Relaxed structures from a DFT study of S on Ge's site at the 30° Shockley partial in Ge (Fd-3m)

They can include metastable forms and reference structures, such as a clean host or a free molecule. Learned potentials proposed many of the starting structures, and made any amorphous part.

The defect in the dipole's cell (Ge575S), relaxed in r2SCAN:
576
Lattice="21.4749 -19.7064 0.976 20.3655 19.7064 -0.8394 0 0 16.0607" pbc="T T T"
Ge 12.513 9.428 -0.333
Ge 28.778 10.231 -0.295
Ge 17.222 6.145 -0.162
Ge 26.495 6.958 -0.189
Ge 26.473 9.407 -0.2
Ge 14.851 10.245 -0.217
Ge 14.876 12.719 -0.195
Ge 21.941 2.859 -0.05
Ge 17.276 3.687 -0.092
Ge 24.245 3.682 -0.077
Ge 24.188 6.136 -0.136
Ge 19.543 6.959 -0.133
Ge 19.525 9.417 -0.15
Ge 21.845 10.233 -0.146
Ge 21.854 12.691 -0.117
Ge 17.221 13.518 -0.126
Ge 24.17 13.511 -0.145
Ge 24.208 15.968 -0.079
Ge 17.28 15.978 -0.047
Ge 19.622 16.808 -0.025
Ge 19.752 -0.416 0.085
Ge 15.195 0.404 0.076
Ge 22.056 0.404 0.06
Ge 12.932 -0.433 0.155
Ge 12.969 -2.905 0.287
Ge 26.884 -2.862 0.282
Ge 29.329 -6.942 0.434
Ge 10.748 -6.31 0.457
Ge 31.665 -6.089 0.537
Ge 10.741 -3.902 0.459
Ge 31.679 -3.592 0.502
Ge 8.414 -7.039 0.576
Ge 6.143 -2.895 0.699
Ge 34.047 -2.825 0.888
Ge 6.208 -0.409 0.869
Ge 3.954 0.43 0.966
Ge 41.293 -0.425 1.104
Ge 39.006 0.416 1.168
Ge 4.236 2.889 1.2
Ge 34.255 -0.376 1.343
Ge 6.604 3.689 1.282
Ge 6.649 6.158 1.369
Ge 34.56 3.77 1.503
Ge 34.583 6.207 1.541
Ge 8.997 6.945 1.582
Ge 11.347 10.274 1.646
Ge 32.259 2.997 1.735
Ge 13.711 6.138 1.75
Ge 29.945 7.02 1.684
Ge 29.938 9.455 1.698
Ge 9.598 -0.656 1.795
Ge 11.434 2.81 1.755
Ge 13.753 3.671 1.835
Ge 27.657 6.158 1.815
Ge 16.039 6.96 1.828
Ge 16.029 9.424 1.804
Ge 25.313 10.225 1.818
Ge 25.313 12.675 1.844
Ge 18.456 2.863 1.941
Ge 25.406 2.87 1.94
Ge 20.768 3.681 1.946
Ge 27.697 3.706 1.888
Ge 20.71 6.137 1.884
Ge 23.024 6.954 1.872
Ge 23.001 9.409 1.858
Ge 18.359 10.235 1.854
Ge 18.379 12.696 1.883
Ge 20.705 13.515 1.9
Ge 25.527 0.415 2.049
Ge 20.759 15.974 1.973
Ge 23.082 16.805 1.954
Ge 16.287 -0.421 2.134
Ge 23.235 -0.417 2.075
Ge 30.094 -0.381 2.076
Ge 11.747 0.382 2.135
Ge 18.586 0.408 2.09
Ge 18.769 -16.819 2.195
Ge 21.091 -15.987 2.171
Ge 21.138 -13.528 2.247
Ge 21.065 -3.69 2.213
Ge 16.42 -2.877 2.227
Ge 23.377 -2.87 2.221
Ge 16.525 -12.688 2.306
Ge 23.465 -12.707 2.264
Ge 16.525 -10.239 2.332
Ge 23.48 -10.245 2.297
Ge 18.836 -9.42 2.292
Ge 25.809 -9.43 2.346
Ge 18.812 -6.966 2.28
Ge 25.797 -6.965 2.328
Ge 14.172 -6.168 2.346
Ge 21.124 -6.146 2.271
Ge 14.128 -3.714 2.292
Ge 28.082 -3.675 2.334
Ge 28.125 -6.141 2.412
Ge 9.582 -3.014 2.432
Ge 30.402 -2.812 2.422
Ge 32.252 0.649 2.391
Ge 30.492 -10.274 2.515
Ge 11.894 -9.464 2.457
Ge 11.882 -7.025 2.479
Ge 32.843 -6.944 2.583
Ge 7.255 -6.221 2.602
Ge 7.277 -3.782 2.65
Ge 35.193 -6.16 2.784
Ge 7.573 0.372 2.802
Ge 35.244 -3.693 2.874
Ge 37.614 -2.896 2.948
Ge 2.849 -0.429 2.965
Ge 0.573 0.418 3.02
Ge 37.893 -0.437 3.168
Ge 35.633 0.396 3.265
Ge 7.8 2.822 3.272
Ge 35.698 2.881 3.451
Ge 10.175 6.082 3.626
Ge 33.427 7.009 3.569
Ge 10.171 3.584 3.688
Ge 31.099 3.883 3.705
Ge 31.089 6.29 3.692
Ge 12.509 6.94 3.729
Ge 12.515 9.425 3.683
Ge 28.778 10.253 3.728
Ge 26.495 6.969 3.829
Ge 26.474 9.42 3.818
Ge 14.854 10.237 3.8
Ge 14.88 12.705 3.824
Ge 14.949 2.855 3.887
Ge 28.869 2.885 3.88
Ge 17.27 3.682 3.927
Ge 24.243 3.687 3.944
Ge 17.216 6.143 3.857
Ge 24.191 6.142 3.881
Ge 19.54 6.957 3.885
Ge 19.524 9.417 3.867
Ge 21.846 10.234 3.871
Ge 21.859 12.693 3.899
Ge 17.22 13.512 3.893
Ge 24.179 13.513 3.871
Ge 24.226 15.972 3.935
Ge 21.942 2.863 3.967
Ge 17.281 15.971 3.973
Ge 19.617 16.805 3.995
Ge 19.781 -0.414 4.093
Ge 26.64 -0.406 4.096
Ge 15.077 0.402 4.125
Ge 22.072 0.408 4.074
Ge 28.913 0.415 4.062
Ge 22.229 -16.816 4.167
Ge 17.634 -15.982 4.224
Ge 24.566 -15.985 4.194
Ge 17.592 -3.697 4.235
Ge 19.893 -2.87 4.209
Ge 12.769 -0.456 4.234
Ge 17.671 -13.525 4.292
Ge 24.622 -13.524 4.274
Ge 19.987 -12.702 4.264
Ge 26.961 -12.712 4.342
Ge 19.994 -10.244 4.296
Ge 15.366 -9.424 4.349
Ge 22.313 -9.425 4.301
Ge 15.345 -6.974 4.342
Ge 22.292 -6.967 4.288
Ge 17.649 -6.151 4.289
Ge 24.613 -6.151 4.319
Ge 24.558 -3.693 4.253
Ge 12.972 -2.904 4.309
Ge 26.871 -2.855 4.298
Ge 13.068 -10.267 4.432
Ge 26.986 -10.241 4.368
Ge 29.333 -6.941 4.447
Ge 29.325 -9.426 4.492
Ge 10.7 -6.174 4.483
Ge 31.671 -6.084 4.547
Ge 10.684 -3.711 4.491
Ge 31.685 -3.588 4.495
Ge 8.402 -7.012 4.597
Ge 6.188 -2.933 4.709
Ge 6.396 -0.463 4.827
Ge 34.079 -2.846 4.876
Ge 4.092 0.405 4.945
Ge 32.31 0.647 4.97
Ge 41.269 -0.43 5.147
Ge 39.004 0.417 5.205
Ge 4.256 2.875 5.207
Ge 34.459 -0.414 5.258
Ge 6.616 3.679 5.278
Ge 6.656 6.151 5.374
Ge 34.583 3.767 5.48
Ge 34.593 6.206 5.548
Ge 32.28 3.007 5.625
Ge 9.001 6.941 5.592
Ge 29.933 7.048 5.717
Ge 29.934 9.473 5.726
Ge 11.345 10.275 5.659
Ge 11.402 2.792 5.786
Ge 13.699 6.126 5.77
Ge 27.655 6.156 5.83
Ge 16.031 6.954 5.849
Ge 16.025 9.422 5.825
Ge 25.311 10.224 5.838
Ge 13.736 3.654 5.856
Ge 27.705 3.701 5.883
Ge 20.713 6.138 5.901
Ge 23.026 6.954 5.89
Ge 23 9.408 5.876
Ge 18.357 10.233 5.873
Ge 18.378 12.696 5.902
Ge 25.308 12.672 5.868
Ge 20.706 13.517 5.917
Ge 30.276 -0.332 6.021
Ge 18.46 2.865 5.956
Ge 25.409 2.869 5.957
Ge 20.77 3.682 5.963
Ge 20.762 15.976 5.988
Ge 23.087 16.807 5.966
Ge 16.324 -0.421 6.106
Ge 23.209 -0.417 6.111
Ge 18.613 0.41 6.083
Ge 25.491 0.414 6.088
Ge 18.769 -16.816 6.208
Ge 21.089 -15.982 6.19
Ge 21.063 -3.691 6.231
Ge 16.426 -2.877 6.235
Ge 23.372 -2.871 6.238
Ge 21.139 -13.523 6.263
Ge 16.53 -12.684 6.313
Ge 23.464 -12.699 6.281
Ge 16.528 -10.235 6.346
Ge 23.483 -10.238 6.313
Ge 18.838 -9.418 6.309
Ge 18.81 -6.965 6.3
Ge 25.807 -6.954 6.342
Ge 21.122 -6.147 6.289
Ge 14.135 -3.714 6.314
Ge 28.108 -3.645 6.339
Ge 11.575 0.356 6.258
Ge 11.894 -9.462 6.441
Ge 25.813 -9.42 6.363
Ge 11.887 -7.026 6.441
Ge 14.179 -6.168 6.354
Ge 28.138 -6.119 6.421
Ge 30.443 -2.781 6.423
Ge 30.494 -10.278 6.527
Ge 32.84 -6.944 6.595
Ge 7.25 -6.232 6.64
Ge 9.55 -3.004 6.584
Ge 7.256 -3.794 6.708
Ge 35.191 -6.167 6.797
Ge 35.242 -3.705 6.884
Ge 2.887 -0.423 6.944
Ge 7.394 0.411 6.926
Ge 37.604 -2.894 6.96
Ge 0.595 0.414 7.019
Ge 37.845 -0.432 7.185
Ge 9.53 -0.651 7.258
Ge 35.581 0.406 7.303
Ge 7.765 2.846 7.306
Ge 35.683 2.883 7.453
Ge 10.165 6.088 7.646
Ge 33.423 7.021 7.568
Ge 10.153 3.593 7.71
Ge 31.146 3.788 7.689
Ge 31.112 6.22 7.671
Ge 12.504 6.943 7.746
Ge 12.512 9.428 7.697
Ge 26.494 6.961 7.844
Ge 26.472 9.409 7.835
Ge 14.85 10.245 7.821
Ge 28.778 10.233 7.763
Ge 14.874 12.718 7.846
Ge 14.962 2.854 7.9
Ge 28.886 2.878 7.874
Ge 17.276 3.687 7.942
Ge 17.222 6.146 7.872
Ge 24.189 6.137 7.9
Ge 19.544 6.959 7.901
Ge 19.524 9.417 7.884
Ge 21.845 10.234 7.888
Ge 21.853 12.692 7.917
Ge 17.217 13.521 7.911
Ge 24.169 13.511 7.89
Ge 29.02 0.418 8.035
Ge 21.941 2.86 7.985
Ge 24.244 3.683 7.957
Ge 17.275 15.983 7.989
Ge 24.207 15.968 7.956
Ge 19.617 16.809 8.013
Ge 19.752 -0.415 8.128
Ge 26.715 -0.399 8.074
Ge 15.196 0.404 8.108
Ge 22.054 0.405 8.11
Ge 22.233 -16.818 8.179
Ge 17.624 -15.984 8.234
Ge 24.573 -15.99 8.2
Ge 19.889 -2.87 8.227
Ge 12.933 -0.432 8.187
Ge 17.668 -13.527 8.303
Ge 24.625 -13.528 8.283
Ge 19.984 -12.704 8.28
Ge 19.995 -10.245 8.311
Ge 22.314 -9.424 8.317
Ge 22.297 -6.966 8.302
Ge 17.641 -6.148 8.306
Ge 24.618 -6.148 8.331
Ge 17.587 -3.692 8.253
Ge 24.567 -3.689 8.264
Ge 12.969 -2.904 8.319
Ge 26.881 -2.85 8.302
Ge 26.966 -12.72 8.352
Ge 13.053 -10.242 8.442
Ge 26.988 -10.247 8.381
Ge 15.363 -9.425 8.363
Ge 15.336 -6.976 8.36
Ge 29.325 -9.427 8.504
Ge 29.333 -6.942 8.455
Ge 10.748 -6.309 8.492
Ge 10.741 -3.902 8.492
Ge 31.687 -3.586 8.501
Ge 8.414 -7.039 8.623
Ge 31.668 -6.08 8.56
Ge 6.143 -2.898 8.734
Ge 32.176 0.578 8.715
Ge 34.076 -2.841 8.875
Ge 6.205 -0.411 8.908
Ge 3.95 0.428 9.007
Ge 34.326 -0.398 9.235
Ge 41.267 -0.424 9.165
Ge 38.969 0.409 9.228
Ge 4.234 2.887 9.234
Ge 6.603 3.689 9.313
Ge 6.647 6.157 9.4
Ge 34.551 3.762 9.474
Ge 34.582 6.197 9.544
Ge 32.295 2.863 9.612
Ge 8.996 6.945 9.613
Ge 29.97 6.974 9.725
Ge 29.951 9.421 9.747
Ge 11.345 10.276 9.676
Ge 9.599 -0.656 9.825
Ge 11.433 2.811 9.786
Ge 13.71 6.139 9.781
Ge 27.665 6.15 9.84
Ge 16.027 9.427 9.84
Ge 13.752 3.672 9.866
Ge 27.711 3.699 9.875
Ge 20.711 6.136 9.918
Ge 16.038 6.962 9.862
Ge 23.024 6.954 9.906
Ge 23.001 9.408 9.891
Ge 18.357 10.238 9.888
Ge 25.314 10.223 9.852
Ge 18.375 12.699 9.918
Ge 25.314 12.674 9.877
Ge 20.702 13.517 9.934
Ge 30.328 -0.343 10.042
Ge 18.456 2.862 9.974
Ge 25.42 2.864 9.966
Ge 20.768 3.68 9.979
Ge 20.754 15.975 10.008
Ge 23.077 16.805 9.988
Ge 23.259 -0.416 10.12
Ge 18.584 0.407 10.128
Ge 25.561 0.409 10.083
Ge 18.759 -16.822 10.218
Ge 21.084 -15.989 10.203
Ge 21.069 -3.69 10.244
Ge 23.382 -2.87 10.25
Ge 16.285 -0.422 10.168
Ge 11.747 0.382 10.166
Ge 21.135 -13.529 10.277
Ge 16.523 -12.693 10.323
Ge 23.463 -12.708 10.295
Ge 23.48 -10.245 10.327
Ge 18.836 -9.421 10.321
Ge 18.813 -6.966 10.311
Ge 21.126 -6.146 10.301
Ge 14.128 -3.716 10.324
Ge 28.099 -3.666 10.343
Ge 16.42 -2.878 10.258
Ge 16.525 -10.243 10.357
Ge 25.81 -9.428 10.375
Ge 25.802 -6.963 10.354
Ge 14.172 -6.172 10.378
Ge 28.131 -6.134 10.431
Ge 30.417 -2.786 10.418
Ge 30.491 -10.274 10.543
Ge 11.897 -9.471 10.487
Ge 11.882 -7.031 10.512
Ge 9.582 -3.014 10.465
Ge 32.838 -6.943 10.605
Ge 7.256 -6.222 10.643
Ge 7.278 -3.783 10.686
Ge 35.181 -6.146 10.822
Ge 7.578 0.374 10.832
Ge 35.225 -3.671 10.898
Ge 37.591 -2.887 10.982
Ge 2.837 -0.429 11.007
Ge 0.556 0.417 11.068
Ge 37.771 -0.422 11.23
Ge 35.474 0.452 11.259
Ge 7.801 2.824 11.303
Ge 35.671 2.913 11.447
Ge 31.149 3.686 11.648
Ge 33.433 6.98 11.582
Ge 10.171 3.586 11.719
Ge 10.174 6.084 11.657
Ge 31.137 6.147 11.712
Ge 12.513 9.428 11.713
Ge 12.509 6.942 11.759
Ge 26.478 9.413 11.848
Ge 14.849 10.246 11.834
Ge 28.788 10.233 11.765
Ge 14.947 2.854 11.918
Ge 28.86 2.896 11.892
Ge 17.215 6.141 11.887
Ge 24.195 6.138 11.911
Ge 19.538 6.956 11.915
Ge 26.503 6.961 11.855
Ge 19.524 9.416 11.897
Ge 21.844 10.234 11.901
Ge 14.871 12.72 11.858
Ge 21.86 12.693 11.929
Ge 17.212 13.522 11.926
Ge 24.179 13.512 11.901
Ge 29.046 0.45 11.98
Ge 21.948 2.86 11.996
Ge 17.269 3.68 11.958
Ge 24.252 3.683 11.966
Ge 17.267 15.984 12.006
Ge 24.227 15.971 11.965
Ge 19.606 16.808 12.029
Ge 19.786 -0.417 12.128
Ge 26.748 -0.413 12.111
Ge 22.083 0.406 12.108
Ge 22.221 -16.817 12.201
Ge 17.626 -15.984 12.25
Ge 24.561 -15.986 12.226
Ge 19.893 -2.873 12.239
Ge 15.072 0.401 12.155
Ge 17.661 -13.527 12.317
Ge 24.62 -13.524 12.305
Ge 19.98 -12.704 12.294
Ge 19.992 -10.245 12.326
Ge 22.313 -9.424 12.331
Ge 22.296 -6.965 12.318
Ge 17.647 -6.157 12.319
Ge 24.62 -6.148 12.346
Ge 17.591 -3.701 12.266
Ge 24.567 -3.688 12.281
Ge 12.971 -2.906 12.34
Ge 26.891 -2.863 12.314
Ge 12.766 -0.457 12.264
Ge 26.959 -12.712 12.373
Ge 26.984 -10.241 12.398
Ge 15.363 -9.439 12.377
Ge 15.342 -6.985 12.373
Ge 13.064 -10.288 12.46
Ge 29.323 -9.427 12.521
Ge 29.327 -6.942 12.47
Ge 10.701 -6.178 12.515
Ge 10.684 -3.715 12.522
Ge 31.649 -3.604 12.494
Ge 8.408 -7.026 12.633
Ge 31.666 -6.097 12.577
Ge 6.187 -2.928 12.739
Ge 34.011 -2.842 12.906
Ge 6.402 -0.461 12.854
Ge 4.101 0.407 12.971
Ge 41.219 -0.426 13.186
Ge 4.257 2.877 13.236
Ge 34.353 -0.378 13.306
Ge 38.929 0.421 13.251
Ge 6.617 3.681 13.308
Ge 6.657 6.152 13.404
Ge 34.587 3.728 13.522
Ge 34.565 6.183 13.581
Ge 9.002 6.944 13.622
Ge 32.255 2.992 13.71
Ge 29.968 6.968 13.733
Ge 29.951 9.418 13.748
Ge 11.345 10.276 13.691
Ge 11.403 2.793 13.816
Ge 13.699 6.127 13.8
Ge 13.735 3.654 13.886
Ge 27.706 3.698 13.909
Ge 20.712 6.137 13.929
Ge 27.663 6.15 13.858
Ge 16.031 6.954 13.877
Ge 23.025 6.953 13.916
Ge 16.025 9.42 13.851
Ge 23 9.407 13.904
Ge 18.356 10.234 13.9
Ge 25.312 10.221 13.865
Ge 18.379 12.696 13.927
Ge 25.309 12.67 13.896
Ge 20.706 13.517 13.944
Ge 18.46 2.862 13.984
Ge 25.414 2.863 13.982
Ge 20.771 3.681 13.989
Ge 20.762 15.976 14.013
Ge 23.088 16.808 13.992
Ge 16.32 -0.424 14.134
Ge 23.245 -0.419 14.132
Ge 30.152 -0.36 14.056
Ge 18.608 0.408 14.109
Ge 25.549 0.408 14.097
S 32.308 0.651 14.059
Ge 18.749 -16.815 14.242
Ge 21.077 -15.983 14.222
Ge 21.132 -13.523 14.294
Ge 16.517 -12.709 14.347
Ge 23.46 -12.698 14.312
Ge 23.483 -10.235 14.343
Ge 18.83 -9.429 14.339
Ge 18.807 -6.972 14.33
Ge 21.121 -6.151 14.318
Ge 14.133 -3.72 14.344
Ge 21.064 -3.693 14.26
Ge 16.424 -2.88 14.264
Ge 23.377 -2.874 14.266
Ge 11.575 0.356 14.288
Ge 16.516 -10.253 14.377
Ge 25.816 -9.417 14.394
Ge 25.81 -6.948 14.373
Ge 14.177 -6.175 14.384
Ge 28.105 -3.64 14.37
Ge 11.897 -9.477 14.469
Ge 11.886 -7.038 14.471
Ge 28.146 -6.12 14.453
Ge 30.463 -2.805 14.462
Ge 30.492 -10.275 14.558
Ge 32.836 -6.942 14.628
Ge 9.55 -3.003 14.613
Ge 7.249 -6.227 14.663
Ge 7.256 -3.791 14.734
Ge 35.179 -6.141 14.83
Ge 35.214 -3.662 14.928
Ge 37.587 -2.886 14.999
Ge 2.894 -0.423 14.959
Ge 0.604 0.417 15.028
Ge 7.398 0.414 14.953
Ge 37.757 -0.419 15.247
Ge 9.531 -0.65 15.288
Ge 7.767 2.848 15.335
Ge 35.457 0.449 15.394
Ge 35.67 2.912 15.524
Ge 33.425 7.007 15.615
Ge 10.155 3.594 15.74
Ge 10.166 6.089 15.676
Ge 31.121 6.188 15.736
Ge 31.122 3.734 15.78
Ge 12.505 6.943 15.776
Ge 14.962 2.853 15.929
Ge 28.844 2.897 15.932
Ge 26.717 -0.412 16.122
Ge 29.009 0.449 16.081
Ge 22.234 -16.817 16.206
Ge 24.573 -15.988 16.228
Ge 17.625 -15.982 16.278
Ge 17.662 -13.526 16.343
Ge 24.625 -13.526 16.312
Ge 19.98 -12.704 16.312
Ge 19.992 -10.246 16.342
Ge 22.313 -9.425 16.347
Ge 22.296 -6.966 16.333
Ge 17.639 -6.152 16.336
Ge 17.585 -3.695 16.282
Ge 24.563 -3.689 16.295
Ge 19.888 -2.872 16.255
Ge 26.966 -12.72 16.382
Ge 26.987 -10.246 16.412
Ge 15.359 -9.434 16.396
Ge 15.333 -6.982 16.39
Ge 24.618 -6.148 16.363
Ge 13.049 -10.251 16.477
Ge 29.324 -9.428 16.536
